Computed values

Formula, Space group, Method, a-axis length [Å], c [Å]
RbMn4F13, #82, PBE+U, 10.99, 4.706